Calculated properties

Task: estimate the r2SCAN with HSE06 band edges result for crystalline MoNbN2 on amorphous HfSiO4 with 7 O/nm² between them (remark: a learned potential made the glass; doubtful).
Answer: hole barrier height 2.628 eV

Task: estimate the r2SCAN+rVV10 with HSE06 band edges result for the monolayer Bi2Se3/Tl(10-10) interface (remark: this method failed a lab check: a barrier's change between two contacts, against spectra).
Answer: hole barrier height 1.807 eV

Task: estimate the r2SCAN with hybrid band edges result for the interface between amorphous Sm0.7Si0.3O1.65 and GaN (remark: a learned potential made the glass; 4f levels left out).
Answer: valence band offset (barrier for holes) 1.199 eV

Task: estimate the r2SCAN with hybrid band edges result for the interface between amorphous B0.6Hf0.4O1.7 and 4H-SiC (remark: a learned potential made the glass).
Answer: valence band offset (barrier for holes) 2.846 eV

Q: What does r2SCAN with HSE06 band edges give for the largely disordered BeHf/amorphous ZrO2 interface (remark: a learned potential made the glass; doubtful)?
A: The hole barrier height is 4.205 eV.

Q: What does r2SCAN with HSE06 band edges give for the crystalline Ni/amorphous Al2O3 interface, with 4.5 O/nm² at the interface (remark: a learned potential made the glass; doubtful)?
A: The hole barrier height is 2.793 eV.

Q: What does r2SCAN with HSE06 band edges give for the HfLu/amorphous ZrO2 interface (remark: a learned potential made the glass; doubtful)?
A: The hole barrier height is 4.301 eV.

Task: estimate the r2SCAN with HSE06 band edges result for the Cr3Ta/amorphous SiO2 interface (remark: a learned potential made the glass; doubtful).
Answer: hole barrier height 5.278 eV

Q: What does r2SCAN with HSE06 band edges give for NbOs on amorphous SiO2 (remark: a learned potential made the glass; doubtful)?
A: The hole barrier height is 5.465 eV.

Q: What does r2SCAN with HSE06 band edges give for the largely disordered Zr3Ru/amorphous HfSiO4 interface, with 2 O/nm² at the interface (remark: a learned potential made the glass; doubtful)?
A: The hole barrier height is 5.056 eV.

Q: What does r2SCAN with HSE06 band edges give for crystalline HfYN2 on amorphous HfO2 with 4.5 O/nm² between them (remark: a learned potential made the glass; doubtful)?
A: The hole barrier height is 3.964 eV.

Q: What does r2SCAN with HSE06 band edges give for the Lu3W/amorphous SiO2 interface (remark: a learned potential made the glass; doubtful)?
A: The hole barrier height is 5.98 eV.

Task: estimate the r2SCAN with HSE06 band edges result for the crystalline AlNb/amorphous ZrO2 interface, with 7 O/nm² at the interface (remark: a learned potential made the glass; doubtful).
Answer: hole barrier height 4.085 eV

Q: What does r2SCAN with HSE06 band edges give for largely disordered Sr on amorphous ZrO2 with 7 O/nm² between them (remark: a learned potential made the glass; doubtful)?
A: The hole barrier height is 4.365 eV.

Q: What does r2SCAN with HSE06 band edges give for the crystalline Os/amorphous HfO2 interface (remark: a learned potential made the glass; doubtful)?
A: The hole barrier height is 3.41 eV.

Q: What does r2SCAN with HSE06 band edges give for the crystalline Cu3Ni/amorphous HfO2 interface, with 2 O/nm² at the interface (remark: a learned potential made the glass; doubtful)?
A: The hole barrier height is 2.956 eV.